Computed values

| Crystal | Symmetry | Method | Result |
|---|---|---|---|
| C10H8ClN3O4 | P21 | r2SCAN+rVV10 | C 2p orbital occupancy per atom 2.6; band center ε_2p − E_VBM of occupied C states -4.72 eV; H 1s orbital occupancy per atom 0.6; band center ε_1s − E_VBM of occupied H states -6.57 eV; O 2p orbital occupancy per atom 4.5; band center ε_2p − E_VBM of occupied O states -2.84 eV |
| tetragonal europium chromium arsenide (EuCr2As2) | I4/mmm, no. 139 | r2SCAN | mean Bader charge on europium atoms 1.42 e; mean Bader charge on chromium atoms 0.68 e; mean Bader charge on arsenic atoms -1.39 e |
| BaPt6Sb4 | I-42m | r2SCAN | unscreened intraband plasma energy 3.37 eV; smallest eigenvalue of the unscreened plasma frequency tensor 3.16 eV; energy of the lowest-lying plasmon 12.94 eV; fraction of incident sunlight absorbed by an opaque specimen 43 %; visible light transmittance of a 10 nm film 27 %; energy width ΔE of the hyperbolic window 0.00 eV |
| rhombohedral Y-Au-Ga-Al compound YAu4Ga2Al | R-3m, no. 166 | r2SCAN | DOS(E_F) (with SOC) 0.33 per eV per atom |